Simulation summary

VCr2Tl3Se6 (C2/m) by r2SCAN meta-GGA => heat of formation -0.7 eV per atom